Simulation summary

N12 run on ZrS2 (R-3m, No. 166), two-dimensional structure, 2 layers finished: electron affinity = 5.2 eV
HSE06 run on PdNaKSe2(110) slab (Cmc2_1, No. 36), 10.7 Å film (remark: doubtful: it includes the strain energy of another functional's geometry) finished: surface energy = 0.8 J/m2
HSE06 run on NiRhMg4 (P4/mmm, No. 123), neutral vacancy on the Rh sublattice, 24-atom cell, from the pure elements (remark: doubtful: it includes the strain energy of another functional's geometry) finished: defect formation energy = 1.9 eV
r2SCAN run on HfTa4Nb2C7 (P-1), neutral Nb vacancy, 28-atom cell, from the pure elements finished: defect formation energy = 4.4 eV
HSE06 run on PdPt2Ni2Co (I-4m2, No. 119) finished: density of states within about 0.4 eV of the Fermi level = 0.436 states/eV per atom, spin polarisation near the Fermi level = -31.39 %, largest spin moment on one atom = 2.280 μB
PET-OMat-S (machine-learned potential) run on Cu4Pd4Pt (I4/mmm, No. 139) finished: energy of formation = -0.1 eV/atom
HSE06 run on ScLa3O6 (Cmc2_1, No. 36), N substituting for O (site 1 of 4), 1 in 24 finished: theoretical widest gap near the Fermi level = 2.485 eV, theoretical gap between filled and empty levels = 2.148 eV, net spin moment of the cell = 1 μB, largest spin moment on one atom = 0.709 μB
r2SCAN run on cubic CdO2 (Pa-3), neutral Cd vacancy, 24-atom cell finished: mean outward shift of the defect site's first shell of neighbours = 0.136 Å, largest shift of a host atom = 0.137 Å